Calculated properties

With r2SCAN+U, we obtain for Cl8 Na2 Pu1 Sn1 (space group P2/m) a nearest-neighbour Sn–Cl distance of 2.57 Å, a nearest-neighbour Pu–Cl distance of 2.66 Å and a nearest-neighbour Na–Cl distance of 2.74 Å. With r2SCAN meta-GGA, we obtain for Pd5Cu2Ag2 (space group P-1) an ε″ (interband, 0.5 eV) of 77, an ε″ (interband, 0.75 eV) of 49, an ε″ (interband, 1 eV) of 43, an ε″ (interband, 1.25 eV) of 32, an ε″ (interband, 1.5 eV) of 25 and an ε″ (interband, 2 eV) of 17. With r2SCAN meta-GGA, we obtain for the 119Sn Mössbauer spectrum of Ca3 Cu8 Sn4 (space group P6_3mc) a site-averaged isomer shift δIS (CaSnO3 or SnO2 reference) of 1.66 mm/s. With r2SCAN meta-GGA, we obtain for Au2 Ca1 Sc1 Si2 (space group P-6m2) a η of the EFG at Si of 0.00. Calculations on CuAu-ordered CuInTe2 (space group P-4m2) with r2SCAN+rVV10 yield a magnitude of CQ(In) of 27.7 MHz, a highest nuclear quadrupole resonance frequency of indium of 4.61 MHz, an electric field gradient Vzz at Te of -24.7 ×10²¹ V/m² and a η of the EFG at Te of 0.50. With r2SCAN meta-GGA, we obtain for RbPtF6 (space group P-1) a nearest-neighbour Pt–F distance of 1.88 Å and a nearest-neighbour Rb–F distance of 2.89 Å. Calculations on Ge2 Mo1 Pt2 Si1 (space group Pmc2_1) with r2SCAN meta-GGA yield a DOS(EF) (with SOC) of 0.21 per eV per atom. With r2SCAN meta-GGA, we obtain for Al2 Ba3 Si3 (space group Cmcm) a nearest-neighbour Al–Si distance of 2.54 Å and a nearest-neighbour Ba–Si distance of 3.13 Å.